We ran DFT (PBEsol) on Al₂GaN₃ in P3m1 (+0.75% biaxial strain parallel to (101̄0)) and found that its strain energy per atom is 1.458 meV per atom and its mean in-plane normal stress in the tension-positive convention is 2.989 GPa. When a 2D sheet of Bi₂Se₂Te (-1.5% in-plane biaxial strain) is calculated with PBE+D3(BJ), the strain energy per atom is 3.625 meV per atom and the average in-plane stress (tensile positive) is -1.294 N/m. When SnZrSr₂O₆ in I4/m (-1% biaxial strain parallel to (110)) is calculated with rigid-ion Morse (force field), the strain energy per atom is 3.215 meV per atom and the mean in-plane normal stress in the tension-positive convention is -3.849 GPa. We ran non-SCC DFTB (tight binding) on α-cristobalite SiO2 in P41212 (+0.75% biaxial strain in the (001) plane) and found that its strain energy per atom is 0.333 meV per atom and its mean in-plane normal stress in the tension-positive convention is 0.524 GPa. When Ga₂InAsSb₂ in I4̄m2 ([100] axis strained uniaxially by +0.5%) is calculated with SevenNet-l3i5+D3(BJ) (machine-learned potential), the strain energy per atom is 0.105 meV per atom and the stress along the uniaxial loading direction (positive for tension) is 0.232 GPa. When WMo3S8 in Pmm2 (-1.5% biaxial strain in the (010) plane) is calculated with PBE+D3(BJ), the strain energy per atom is 7.567 meV per atom and the mean in-plane normal stress in the tension-positive convention is -4.569 GPa. When SnGe₄ in R3m (-1.2% biaxial strain parallel to (010)) is calculated with GFN1-xTB (tight binding), the strain energy per atom is 2.506 meV per atom and the mean in-plane normal stress in the tension-positive convention is -1.298 GPa. When a sheet of SnSb2S2Te2 (-1% biaxial strain in its plane) is calculated with PET-OMAD-S (machine-learned potential), the strain energy per atom is 0.892 meV per atom and the average in-plane stress (tensile positive) is -0.743 N/m.